Calculations on BiSb3Te6 (R3m) (-1.5% biaxial strain in the (0001) plane) with PBE+D3(BJ) yield an out-of-plane strain normal to (0001) of 1.661 %.
Calculations on hexagonal tungsten carbide (P-6m2) with PET-OMat-S (machine-learned potential) yield a wavenumber of the lowest-lying optical phonon at the Brillouin zone centre (negative if imaginary) of 565.9 cm⁻¹.
With PBEsol, we obtain for TiSiO4 (P2) a volume per atom of 15.7 Å^3/atom.
Calculations on Mg2Cd2SSeTe2 (Pmm2) (+0.5% biaxial strain in the (001) plane) with PET-OMat-S (machine-learned potential) yield a volume per atom of 30.7 Å^3/atom.